First-principles data

Q³ α-cristobalite SiO2(101) surface (4.9 SiOH nm⁻²), band of the O-H stretch of OH bonded to Si (2 modes per cell) at the reacting site after the step La-O-H* + HfCl4 → La-O-HfCl3* + HCl (earlier: LaCp3 binds at O-H and loses Cp as CpH, then H2O replaces the grafted group's Cp with OH, releasing CpH (twice)), cell covering 1.6 square nanometres
functional: rev-vdW-DF2
remark: the product may have lower forms
average interatomic distance in the bonds that stretch: 0.974 Å